Calculated properties

When PbSiAs$_{2}$ [I-42d] (lattice fixed to that of CdSiAs$_{2}$) is calculated with vdW-DF-cx, the theoretical band gap E$_{g}$ is 0.00 eV.